Relaxed structures from a DFT study of N on O's site near the interface of amorphous HfO2 on amorphous InGaZn4O7

They can include metastable forms and reference structures, such as a clean host or a free molecule. Learned potentials proposed many of the starting structures, and made any amorphous part.

A periodic cell (Ga11Hf40In11NO156Zn44, charge +1), relaxed in r2SCAN:
263
Lattice="11 0 0 0 11 0 0 0 26.5684" pbc="T T T"
O 2.994 6.259 0.62
O 0.027 7.148 0.571
O 6.448 8.873 0.84
O 9.605 9.476 0.823
In 1.411 2.476 0.868
Zn 7.29 7.11 1.108
Zn 0.086 10.745 1.057
O 6.172 5.529 1.352
Zn 5.828 1.785 1.467
O 1.169 4.423 1.527
Zn 2.822 8.323 1.476
In 7.812 10.415 1.531
O 5.113 10.967 1.478
O 1.762 9.915 1.56
O 10.799 1.52 2.018
Zn 4.397 5.897 2.012
Zn 3.262 0.026 2.12
Zn 10.162 7.913 2.184
O 7.726 1.368 2.305
O 2.58 1.822 2.484
O 5.329 3.253 2.591
Zn 5.391 9.144 2.578
O 8.856 4.066 2.686
Zn 6.894 4.323 2.727
O 8.407 7.248 2.748
Ga 9.229 2.291 2.77
O 4.152 7.721 2.835
Zn 1.421 5.127 3.259
O 6.992 9.888 3.532
O 3.402 5.364 3.642
Zn 0.928 1.806 3.715
O 0.082 6.489 3.652
In 3.685 3.164 3.775
O 10.238 9.15 3.892
O 4.008 10.495 3.96
In 9.017 5.687 4.108
Zn 5.789 0.227 4.373
Zn 8.192 8.671 4.442
O 9.923 1.839 4.509
O 1.677 3.475 4.467
O 7.071 4.858 4.634
Ga 3.56 6.986 4.638
O 2.167 8.327 4.577
Zn 10.13 10.907 4.718
Ga 0.379 7.938 4.767
O 5.012 2.022 5.03
O 1.274 0.274 5.084
Ga 2.739 10.005 5.147
Zn 6.345 3.337 5.486
O 8.263 7.176 5.65
O 5.038 7.369 5.669
Zn 1.026 4.668 5.936
O 10.031 4.942 5.853
Zn 9.547 3.048 6.099
Zn 6.508 6.129 6.093
O 8.878 10.354 6.091
O 2.375 6.077 6.254
O 6.012 10.82 6.356
Ga 1.176 1.338 6.632
O 0.077 7.918 6.573
O 7.755 2.398 6.722
Zn 5.355 8.959 6.73
Zn 4.676 1.264 6.776
Ga 7.687 0.481 6.93
O 0.441 2.978 6.931
O 5.333 4.485 6.872
O 3.304 9.493 6.867
In 9.451 6.56 7.319
O 2.846 1.126 7.391
Zn 10.193 9.553 7.373
Zn 3.698 5.279 7.487
Zn 1.972 7.65 7.553
O 0.082 0.295 7.695
O 7.615 5.516 7.957
O 6.343 8.328 8.33
In 6.576 3.643 8.415
O 5.231 2.004 8.497
Ga 2.666 10.455 8.457
O 7.7 0.258 8.743
Zn 0.632 3.875 8.722
O 10.687 5.567 8.723
O 3.483 6.895 8.83
O 9.397 8.376 8.751
O 1.452 9.09 8.821
O 2.598 4.142 8.878
Zn 3.314 2.353 9.201
Ga 0.235 0.921 9.434
Zn 4.635 8.353 9.434
Zn 5.751 0.54 9.629
In 6.739 6.453 9.6
O 4.198 10.248 9.584
O 2.04 0.774 9.821
O 10.665 2.59 9.813
In 7.71 9.338 9.797
O 5.342 4.891 10.015
In 10.951 8.939 10.314
Zn 8.28 1.354 10.424
O 7.373 3.119 10.401
In 3.286 5.512 10.439
O 10.103 10.875 10.383
Ga 10.285 5.915 10.46
O 6.056 7.998 10.843
O 8.432 6.118 10.874
O 4.079 2.097 11.031
O 0.55 7.105 11.071
O 6.915 10.986 11.095
Zn 5.58 3.357 11.357
O 8.944 8.864 11.5
In 3.331 10.987 11.522
Zn 8.419 4.266 11.639
O 10.42 4.553 11.721
Zn 10.774 2.629 11.77
O 1.589 9.796 11.918
O 2.289 4.598 12.067
O 3.719 6.891 12.09
Zn 2.073 7.958 12.178
Zn 9.411 10.626 12.246
O 9.089 1.603 12.298
Zn 2.757 2.675 12.39
Zn 8.308 7.382 12.546
Ga 5.177 7.953 12.558
O 4.716 9.74 12.577
Zn 6.382 10.787 12.944
O 1.032 1.826 12.962
Zn 0.566 5.462 13.063
O 5.153 4.019 13.156
O 6.549 7.037 13.418
O 3.73 0.945 13.455
O 8.187 4.114 13.569
Zn 3.498 5.141 13.584
Zn 1.053 10.867 13.683
O 6.553 1.621 13.783
O 1.397 7.128 13.785
Ga 8.284 2.281 13.871
O 9.559 6.672 13.88
O 10.214 9.984 13.881
Zn 6.485 5.093 13.983
Zn 10.753 8.133 14.332
O 7.171 9.605 14.29
O 2.965 3.219 14.393
O 10.943 4.281 14.632
Zn 4.084 10.271 14.599
Hf 4.818 2.244 14.669
O 4.523 8.23 14.738
O 2.189 9.732 14.881
Hf 1.141 2.697 14.965
O 9.331 1.548 15.197
Hf 9.29 5.266 15.34
O 3.14 5.771 15.408
Hf 2.588 7.726 15.428
Hf 8.754 10.347 15.374
Hf 6.515 7.864 15.526
O 0.993 0.866 15.598
O 7.274 5.91 15.611
O 4.769 0.708 16.027
O 5.138 3.784 16.03
O 8.477 8.364 16.118
O 8.209 3.775 16.249
O 0.652 7.965 16.167
O 7.534 0.492 16.535
O 10.251 10.021 16.639
O 1.843 3.32 16.794
Hf 1.318 10.29 16.861
O 5.401 6.593 17.027
O 5.883 9.123 17.016
Hf 3.409 4.628 17.069
O 9.82 6.04 17.126
Hf 8.729 2.079 17.247
O 2.909 8.795 17.199
Hf 6.617 4.749 17.38
Hf 10.099 8.051 17.466
Hf 5.857 0.088 17.659
O 1.966 0.702 18.082
O 10.268 3.535 18.088
Hf 4.476 7.948 18.196
O 10.181 1.053 18.295
O 2.961 6.226 18.254
O 7.272 2.923 18.37
Hf 0.935 2.316 18.496
O 4.897 4.295 18.485
O 0.334 9.405 18.669
O 7.708 5.871 18.777
O 8.746 8.7 18.92
O 7.54 0.348 18.997
O 4.764 9.893 18.988
O 5.108 1.51 19.208
O 2.333 3.803 19.204
Hf 9.6 5.13 19.186
O 0.287 6.849 19.31
Hf 9.39 10.63 19.566
O 5.632 7.409 19.834
Hf 1.879 5.705 20.006
Hf 4.204 3.242 20.062
Hf 7.668 7.654 20.246
Hf 7.232 2.022 20.344
O 8.671 3.675 20.42
Hf 1.11 8.793 20.38
O 0.658 2.001 20.513
O 2.813 7.591 20.53
O 2.422 10.332 20.564
Hf 4.383 10.993 20.565
O 10.981 4.685 20.745
O 9.017 1.148 20.86
O 9.031 6.439 20.944
O 5.894 3.45 21.115
O 10.924 10.364 21.07
O 3.357 1.691 21.194
O 3.56 5.016 21.166
O 8.412 9.541 21.313
O 6.195 0.525 21.424
Hf 10.055 2.764 21.552
Hf 4.699 7.415 21.67
Hf 1.611 0.741 21.833
O 4.736 9.455 21.9
O 0.008 8.043 22.115
O 6.753 7.996 22.118
O 1.404 6.046 22.298
Hf 10.247 5.907 22.459
O 7.804 2.534 22.675
O 5.756 5.935 22.657
Hf 6.652 10.024 22.673
Hf 9.901 9.902 22.834
O 1.675 3.282 22.915
O 10.858 1.115 22.975
Hf 6.531 4.106 22.977
O 1.812 9.726 23.037
Hf 2.892 4.709 23.07
O 10.283 3.95 23.204
O 8.286 5.513 23.436
O 3.551 7.243 23.377
Hf 1.518 7.747 23.546
O 4.586 3.59 23.645
O 8.298 10.896 23.581
O 2.371 1.091 23.784
O 8.865 8.308 23.816
Hf 7.15 7.119 24.082
O 5.662 0.656 24.25
Hf 0.497 2.507 24.488
O 10.966 6.722 24.519
O 6.115 8.942 24.464
Hf 7.729 1.516 24.646
O 0 9.495 24.707
O 2.337 5.702 24.807
Hf 4.046 2.007 24.88
Zn 9.104 4.17 24.892
O 7.175 3.585 24.969
Hf 1.872 10.556 24.977
O 9.517 2.099 25.091
O 5.717 6.082 25.277
Hf 3.948 6.874 25.434
O 2.553 8.616 25.474
O 2.333 2.988 25.618
O 10.91 4.117 25.748
Hf 9.847 8.086 25.679
O 3.613 0.209 25.83
O 8.194 7.002 25.931
O 0.757 0.892 26.037
Hf 5.454 10.241 25.961
O 7.235 0.338 26.279
Zn 6.004 4.381 26.336
N 3.881 8.688 26.35
O 5.108 2.653 26.412
Hf 1.068 5.58 26.453

A periodic cell (Ga11Hf40In11NO156Zn44, net moment 1 μB), relaxed in r2SCAN:
263
Lattice="11 0 0 0 11 0 0 0 26.5684" pbc="T T T"
N 4.677 8.58 0.24
O 2.954 6.455 0.639
O 10.945 7.163 0.568
O 6.073 8.613 0.841
In 1.421 2.535 0.861
O 9.544 9.509 0.922
Zn 0.045 10.787 1.027
Zn 7.277 6.994 1.119
O 1.87 9.979 1.179
O 6.102 5.474 1.309
Zn 2.951 8.39 1.414
O 5.306 0.007 1.467
Zn 5.805 1.876 1.487
O 1.242 4.496 1.474
In 7.803 10.546 1.609
Zn 3.362 0.071 1.944
O 10.799 1.563 2.017
Zn 4.361 5.933 2.017
Zn 10.096 7.931 2.194
O 7.724 1.5 2.295
O 2.606 1.809 2.445
O 5.306 3.284 2.641
O 8.859 4.141 2.672
Zn 6.88 4.343 2.725
O 8.332 7.274 2.735
Ga 9.252 2.373 2.784
Zn 5.359 9.135 2.776
O 4.137 7.707 2.922
Zn 1.38 5.17 3.232
O 7.006 9.93 3.517
O 3.361 5.367 3.638
O 0.04 6.528 3.636
Zn 0.941 1.796 3.687
In 3.641 3.189 3.787
O 10.231 9.185 3.895
O 4.014 10.493 3.862
In 8.98 5.736 4.12
Zn 5.764 0.31 4.355
O 1.616 3.494 4.416
O 9.907 1.869 4.512
Zn 8.214 8.768 4.54
O 7.047 4.881 4.631
O 2.148 8.357 4.571
Ga 3.526 6.975 4.671
Zn 10.138 10.947 4.721
Ga 0.366 7.963 4.764
O 4.966 2.041 5.041
O 1.29 0.302 5.061
Ga 2.756 10.03 5.105
Zn 6.317 3.357 5.484
O 8.243 7.209 5.657
O 5.016 7.375 5.691
O 10.011 4.97 5.85
Zn 1.003 4.684 5.91
Zn 9.531 3.075 6.102
Zn 6.488 6.142 6.108
O 8.857 10.341 6.063
O 2.364 6.089 6.242
O 6.008 10.833 6.318
Ga 1.172 1.364 6.617
O 0.066 7.923 6.57
O 7.741 2.409 6.711
Zn 5.347 8.974 6.732
Zn 4.667 1.268 6.789
O 3.326 9.556 6.831
Ga 7.678 0.493 6.912
O 0.436 3.005 6.92
O 5.318 4.492 6.878
In 9.438 6.572 7.324
O 2.83 1.159 7.398
Zn 10.198 9.566 7.367
Zn 3.682 5.282 7.494
Zn 1.939 7.638 7.564
O 0.05 0.328 7.664
O 7.608 5.526 7.951
O 6.339 8.339 8.327
In 6.578 3.641 8.409
Ga 2.67 10.472 8.438
O 5.222 2.005 8.506
O 7.694 0.261 8.725
Zn 0.625 3.887 8.714
O 10.69 5.584 8.723
O 9.401 8.392 8.745
O 3.456 6.906 8.832
O 1.439 9.117 8.787
O 2.588 4.153 8.885
Zn 3.304 2.363 9.203
Ga 0.226 0.932 9.412
Zn 4.629 8.354 9.422
Zn 5.753 0.534 9.62
In 6.73 6.451 9.602
O 4.191 10.251 9.579
O 2.028 0.775 9.816
O 10.658 2.599 9.81
In 7.709 9.34 9.786
O 5.33 4.895 10.027
In 10.954 8.95 10.303
Zn 8.282 1.362 10.407
O 7.368 3.122 10.408
In 3.277 5.517 10.446
O 10.098 10.885 10.369
Ga 10.289 5.922 10.461
O 6.046 8.004 10.84
O 8.434 6.123 10.875
O 4.062 2.103 11.038
O 0.56 7.115 11.059
O 6.922 10.99 11.09
Zn 5.571 3.357 11.353
O 8.947 8.868 11.496
In 3.329 10.993 11.515
Zn 8.423 4.266 11.63
O 10.424 4.558 11.722
Zn 10.778 2.628 11.766
O 1.588 9.801 11.918
O 2.284 4.602 12.088
O 3.718 6.887 12.11
Zn 2.075 7.961 12.165
Zn 9.409 10.631 12.234
O 9.092 1.604 12.293
Zn 2.747 2.677 12.398
Zn 8.308 7.384 12.535
Ga 5.177 7.957 12.55
O 4.714 9.746 12.581
Zn 6.385 10.787 12.935
O 1.023 1.832 12.983
Zn 0.582 5.451 13.059
O 5.155 4.013 13.167
O 6.55 7.038 13.414
O 3.727 0.95 13.461
O 8.196 4.113 13.568
Zn 3.503 5.14 13.601
Zn 1.051 10.877 13.682
O 6.555 1.617 13.788
O 1.394 7.131 13.774
Ga 8.285 2.279 13.86
O 9.555 6.675 13.876
O 10.214 9.989 13.874
Zn 6.494 5.095 13.965
Zn 10.751 8.136 14.313
O 7.166 9.598 14.287
O 2.967 3.221 14.401
O 10.952 4.285 14.641
Zn 4.086 10.274 14.592
Hf 4.819 2.244 14.672
O 4.524 8.228 14.739
O 2.187 9.745 14.882
Hf 1.152 2.706 14.988
O 9.329 1.541 15.188
Hf 9.293 5.265 15.329
O 3.126 5.771 15.433
Hf 2.586 7.727 15.407
Hf 8.751 10.338 15.366
Hf 6.517 7.854 15.516
O 0.989 0.877 15.623
O 7.274 5.902 15.605
O 4.774 0.701 16.026
O 5.133 3.777 16.044
O 8.479 8.353 16.105
O 8.219 3.772 16.246
O 0.651 7.962 16.15
O 7.54 0.478 16.537
O 10.25 10.013 16.628
O 1.863 3.316 16.82
Hf 1.315 10.281 16.861
O 5.395 6.567 17.016
O 5.889 9.107 17.014
Hf 3.416 4.638 17.106
O 9.826 6.028 17.119
Hf 8.75 2.067 17.225
O 2.902 8.772 17.189
Hf 6.619 4.726 17.37
Hf 10.102 8.037 17.449
Hf 5.855 0.075 17.66
O 1.969 0.677 18.104
O 10.28 3.516 18.075
Hf 4.479 7.933 18.177
O 10.18 1.035 18.297
O 7.268 2.878 18.34
O 2.985 6.22 18.314
Hf 0.938 2.293 18.516
O 4.91 4.274 18.506
O 0.335 9.386 18.653
O 7.712 5.844 18.763
O 8.756 8.664 18.904
O 7.52 0.296 18.997
O 4.732 9.883 18.97
O 5.103 1.491 19.211
O 2.339 3.785 19.237
Hf 9.607 5.106 19.181
O 0.298 6.826 19.317
Hf 9.382 10.6 19.569
O 5.636 7.398 19.809
Hf 4.209 3.222 20.086
Hf 1.869 5.669 20.068
Hf 7.678 7.62 20.231
Hf 7.233 1.993 20.305
O 8.667 3.648 20.392
Hf 1.085 8.766 20.375
O 0.661 1.985 20.526
O 2.771 7.565 20.615
O 2.42 10.29 20.64
Hf 4.377 10.963 20.571
O 10.978 4.663 20.737
O 9.007 1.13 20.835
O 9.017 6.39 20.948
O 5.912 3.398 21.128
O 10.904 10.343 21.06
O 3.363 1.661 21.212
O 3.598 5.008 21.193
O 8.398 9.504 21.28
O 6.196 0.509 21.415
Hf 10.042 2.743 21.56
Hf 4.715 7.355 21.65
Hf 1.605 0.726 21.875
O 4.765 9.414 21.875
O 6.762 7.943 22.105
O 0.001 7.976 22.072
O 1.418 5.944 22.325
Hf 10.248 5.902 22.474
O 5.799 5.877 22.625
Hf 6.714 9.985 22.606
O 7.883 2.525 22.685
Hf 9.983 9.857 22.879
O 10.851 1.157 22.959
O 1.765 3.225 22.952
Hf 6.557 4.06 22.984
Hf 2.952 4.687 23.127
O 1.533 9.737 23.095
O 10.329 3.942 23.197
O 3.608 7.232 23.357
O 8.316 5.489 23.49
Hf 1.587 7.704 23.495
O 8.335 10.876 23.525
O 4.632 3.527 23.648
O 2.365 0.973 23.841
O 8.9 8.245 23.77
Hf 7.138 7.095 24.064
O 5.719 0.697 24.253
O 6.145 8.954 24.419
Hf 0.537 2.487 24.495
O 0.013 6.767 24.525
Hf 7.787 1.484 24.611
Hf 4.032 1.947 24.853
Zn 9.137 4.137 24.896
O 2.449 5.68 24.852
O 10.775 9.709 24.861
O 7.18 3.548 24.975
O 9.545 2.11 25.117
Hf 1.832 10.446 25.118
O 5.649 6.1 25.222
O 2.342 8.452 25.29
Hf 3.955 7.088 25.483
O 2.373 2.952 25.6
O 10.969 4.139 25.733
Hf 9.829 8.124 25.679
O 3.668 0.098 25.826
O 8.12 7.118 25.946
Hf 5.551 10.288 25.916
O 0.778 0.936 26.073
O 7.378 0.208 26.241
Zn 5.919 4.375 26.255
O 5.074 2.619 26.404
Hf 1.078 5.671 26.409

A periodic cell (Ga11Hf40In11NO156Zn44, charge +5), relaxed in r2SCAN:
263
Lattice="11 0 0 0 11 0 0 0 26.5684" pbc="T T T"
O 3.064 6.63 0.668
O 0.172 7.263 0.662
O 6.376 8.685 0.827
Zn 1.955 8.217 0.945
In 1.334 2.461 0.975
N 5.229 8.206 0.967
O 9.433 9.479 0.951
Zn 10.862 10.833 0.96
Zn 7.616 6.536 1.133
O 1.743 10.042 1.205
Zn 5.112 1.874 1.349
O 6.128 5.366 1.261
O 5.175 10.973 1.326
O 1.441 4.491 1.449
In 7.616 10.525 1.675
Zn 4.266 5.561 1.879
O 10.67 1.518 2.083
O 4.866 7.912 2.124
Zn 3.303 10.828 2.11
Zn 10.077 7.978 2.268
O 4.957 3.438 2.403
O 2.58 1.674 2.523
O 8.733 3.968 2.739
Zn 6.755 4.17 2.724
O 8.439 7.073 2.711
O 7.537 1.288 2.833
Ga 9.136 2.222 2.987
Zn 1.376 5.204 3.185
O 3.367 5.538 3.634
O 7.042 9.735 3.596
Zn 0.901 1.756 3.73
O 0.042 6.456 3.718
In 3.566 3.159 3.854
Zn 5.417 8.766 3.868
O 4.118 10.311 3.902
O 10.278 9.131 3.965
Zn 6.064 0.469 4.189
In 8.936 5.624 4.151
O 1.589 3.523 4.375
O 9.99 1.807 4.637
O 6.926 4.867 4.567
O 2.217 8.267 4.553
Ga 0.405 7.894 4.814
Zn 8.323 8.836 4.779
Zn 10.245 10.882 4.845
O 5.004 2.075 4.961
Ga 3.333 6.785 5.022
O 1.351 0.251 5.089
Ga 2.791 9.973 5.142
O 5.019 7.54 5.349
Zn 6.337 3.368 5.569
O 8.18 7.15 5.674
Zn 0.924 4.643 5.897
O 9.95 4.918 5.893
Zn 6.468 6.161 6.08
O 8.911 10.283 6.131
Zn 9.557 3.015 6.224
O 6.08 10.851 6.177
O 2.342 5.949 6.368
Ga 1.208 1.355 6.644
O 0.054 7.841 6.599
Zn 4.691 1.188 6.705
O 7.748 2.385 6.71
Zn 5.353 9.058 6.809
O 3.434 9.612 6.831
Ga 7.704 0.462 6.922
O 0.484 3.006 6.944
O 5.345 4.631 6.873
O 2.871 1.151 7.376
In 9.401 6.563 7.354
Zn 10.325 9.528 7.502
O 0.009 0.378 7.638
Zn 3.698 5.203 7.674
O 7.685 5.448 8.018
Zn 1.557 7.293 8.014
O 6.271 8.22 8.257
O 5.248 1.997 8.408
In 6.574 3.639 8.448
Ga 2.658 10.415 8.434
O 7.636 0.213 8.713
Zn 0.68 3.917 8.748
O 10.959 5.765 8.666
O 1.304 9.142 8.727
O 9.363 8.351 8.765
O 3.35 6.865 8.899
O 2.628 4.109 8.954
Zn 3.326 2.301 9.172
Ga 0.217 0.968 9.399
Zn 4.598 8.292 9.447
Zn 5.715 0.558 9.632
In 6.778 6.437 9.62
O 4.179 10.204 9.557
O 2.018 0.74 9.77
O 10.685 2.647 9.788
In 7.7 9.334 9.811
O 5.355 4.887 9.989
O 10.052 10.943 10.335
Zn 8.27 1.347 10.417
O 7.388 3.122 10.401
Ga 10.369 5.983 10.432
In 10.958 9.036 10.428
In 3.322 5.475 10.538
O 8.515 6.148 10.83
O 6.091 8.024 10.8
O 4.117 2.059 10.978
O 0.632 7.17 11.01
O 6.906 -0.001 11.078
Zn 5.612 3.32 11.375
O 8.973 8.909 11.508
In 3.331 10.985 11.502
Zn 8.489 4.289 11.599
O 10.492 4.597 11.662
Zn 10.811 2.659 11.758
O 1.577 9.809 11.893
O 2.32 4.575 12.131
O 3.756 6.933 12.051
Zn 2.116 7.978 12.171
O 9.111 1.65 12.268
Zn 9.394 10.69 12.253
Zn 2.801 2.646 12.411
Zn 8.35 7.404 12.537
Ga 5.203 7.979 12.557
O 4.721 9.759 12.554
Zn 6.379 10.817 12.934
O 1.044 1.841 12.965
O 5.16 4.025 13.141
Zn 0.58 5.466 13.082
O 3.745 0.981 13.409
O 6.585 7.047 13.37
O 8.221 4.15 13.523
O 6.572 1.65 13.748
Zn 3.512 5.103 13.652
Zn 1.051 10.905 13.694
Ga 8.298 2.321 13.837
O 1.412 7.144 13.759
Zn 6.516 5.109 13.927
O 9.599 6.689 13.854
O 10.226 10.012 13.859
Zn 10.776 8.165 14.299
O 7.168 9.608 14.257
O 2.984 3.212 14.439
O 10.952 4.295 14.628
Zn 4.089 10.287 14.569
Hf 4.842 2.249 14.666
O 4.537 8.222 14.689
O 2.201 9.761 14.86
Hf 1.149 2.711 14.976
O 9.351 1.566 15.15
Hf 9.31 5.298 15.326
Hf 8.747 10.36 15.336
O 3.129 5.788 15.429
Hf 2.594 7.746 15.393
Hf 6.515 7.866 15.49
O 0.995 0.886 15.624
O 7.282 5.924 15.577
O 4.77 0.688 15.981
O 5.145 3.79 16.019
O 0.655 8.005 16.143
O 8.481 8.375 16.081
O 8.232 3.801 16.209
O 7.532 0.515 16.482
O 10.233 10.055 16.626
O 1.835 3.331 16.82
Hf 1.319 10.296 16.857
O 5.403 6.582 17.008
O 5.887 9.113 16.99
Hf 3.417 4.622 17.063
O 9.844 6.061 17.13
Hf 8.767 2.087 17.157
O 2.916 8.778 17.176
Hf 6.615 4.757 17.334
Hf 10.074 8.083 17.406
Hf 5.856 0.069 17.611
O 1.963 0.689 18.116
O 10.262 3.537 18.075
Hf 4.48 7.944 18.165
O 10.177 1.066 18.282
O 7.265 2.882 18.274
O 2.981 6.211 18.282
Hf 0.933 2.313 18.497
O 4.904 4.277 18.483
O 0.314 9.414 18.651
O 7.702 5.851 18.751
O 7.522 0.28 18.937
O 8.759 8.667 18.918
O 4.725 9.893 18.944
O 5.076 1.511 19.172
O 2.33 3.776 19.243
Hf 9.578 5.12 19.152
O 0.341 6.878 19.413
Hf 9.39 10.622 19.513
O 5.672 7.469 19.839
Hf 1.932 5.691 20.008
Hf 4.199 3.229 20.05
Hf 7.223 2.018 20.17
Hf 7.691 7.673 20.264
O 8.624 3.671 20.387
Hf 1.05 8.725 20.352
O 0.632 2.005 20.541
Hf 4.325 10.992 20.507
O 2.816 7.605 20.562
O 2.392 10.267 20.601
O 10.966 4.671 20.736
O 8.967 1.131 20.793
O 9.016 6.411 20.933
O 5.922 3.381 21.096
O 3.635 5.054 21.117
O 10.881 10.321 21.07
O 3.315 1.662 21.226
O 6.203 0.531 21.295
O 8.385 9.524 21.303
Hf 9.978 2.721 21.547
Hf 4.71 7.493 21.628
Hf 1.543 0.68 21.797
O 4.742 9.517 21.905
O 6.718 8.04 22.239
O 10.938 7.975 22.173
O 1.46 6.001 22.348
Hf 10.328 5.854 22.353
Hf 6.692 10.146 22.542
O 5.724 5.912 22.638
O 7.954 2.542 22.711
O 10.814 1.191 22.942
Hf 6.626 4.086 22.883
Hf 9.935 9.871 22.878
Hf 3.224 4.949 23.099
O 1.55 9.74 23.116
O 10.408 3.93 23.195
O 2.092 3.424 23.337
O 3.57 7.272 23.348
O 8.308 5.53 23.419
O 8.338 10.905 23.546
O 4.747 3.593 23.626
Hf 1.534 7.73 23.552
O 2.174 1.046 23.815
O 8.76 8.347 23.945
O 5.839 0.538 24.085
Hf 7.113 7.051 24.065
Hf 0.508 2.536 24.483
Hf 7.821 1.555 24.61
Hf 3.722 2.171 24.675
O 0.044 6.781 24.655
O 5.583 8.712 24.813
O 7.225 3.596 24.927
Zn 9.134 4.218 24.875
O 2.594 5.776 24.928
O 10.779 9.669 24.881
O 9.556 2.141 25.145
Hf 1.766 10.51 25.093
O 5.61 6.055 25.239
Hf 4.069 7.247 25.438
O 2.375 8.536 25.388
O 3.627 0.2 25.662
Hf 9.803 8.118 25.72
O 2.284 2.988 25.781
O 10.908 4.192 25.77
Hf 5.508 10.514 25.764
O 8.185 6.921 25.955
O 0.704 0.958 26.096
O 5.03 2.565 26.166
Zn 5.902 4.309 26.156
O 7.323 0.297 26.294
Hf 1.141 5.603 26.335
